Simulation summary

## gas-phase oxidative addition Ru(acac)2(CO) + HI → RuH(acac)2I(CO), acac: acetylacetonate
ωB97X-D3(BJ) results
remark: a species has a lower, rearranged form
Hirshfeld (stockholder) charge of ruthenium in the product: 0.47 e

## vapor-phase oxidative addition (OA) step RuH2(PF3)3 + CH3OH → RuH3(CH3O)(PF3)3
ωB97X-D3(BJ) results
remark: a species has a lower, rearranged form; a species is a high-lying quintet, not what would really form
Hirshfeld (stockholder) charge of ruthenium in the product: 0.30 e